Simulation summary

r2SCAN+rVV10 gives Sc2NiAs (Amm2) (remark: doubtful: it includes the strain energy of another functional's geometry) a heat of formation of -1.02 eV/atom.

PET-OMat-S (machine-learned potential) predicts that K$_3$Bi$_3$Te$_2$SSe$_3$ (#8) has a mean atomic volume of 33.0 Å³/atom.

DFT (r2SCAN) predicts that La$_4$O$_4$TeS (#65) has an average distance from S to its 22 nearest neighbors of 3.796 angstrom.

DFT (PBEsol) gives In2NiCu (P4/mmm) (remark: without LO-TO splitting) a highest optical phonon frequency at Γ of 172 cm⁻¹.